Simulation summary

compound  symmetry  functional  diffusion Monte Carlo cohesive energy [eV per atom]
Sb(BF₄)F₄  Cmcm  diffusion Monte Carlo on cohesion (with LDA's fixed nodes)  4.18